Simulation summary

formula & space group & case & theory & result & lab value \\
\hline
alpha-copper indium diselenide & - & - & DFT (r2SCAN) & a 5.810 Å; length of lattice vector c 11.66 Å & a = 5.789, c = 11.612 Å (chalcopyrite, 298 K) \\
D019 WCo3 & P63/mmc & Pt substituting for Co, 1 in 18 & DFT-PBEsol & a 5.087 Å; length of lattice vector c 4.072 Å; average distance from the impurity site to the 12 nearest atoms 2.569 Å; change in average atomic volume 2.148 % & - \\